a-InGaZnO$_4$ at a low density of 5.24 g/cm³, Zn atom (bonded to 4 O; 2.94 Å from the defect) at an O vacancy holding one H (charge +1; as H on metal; the missing O was bonded to 1 In, 1 Ga and 1 Zn; nearest metals Ga at 1.6 Å, Zn at 2.1 Å, In at 2.5 Å, Zn at 3.0 Å and In at 3.6 Å); HSE06 on r2SCAN geometries (remark: such values missed their lab check; a learned potential made the glass); quadrupole coupling C_Q of ⁶⁷Zn: 27.2 MHz